LaCo2AlO5 (Cc, No. 9) by r2SCAN+U => formation energy -2.52 eV per atom
AgAuCF6 (P21, No. 4) by r2SCAN+rVV10 => formation energy -1.54 eV per atom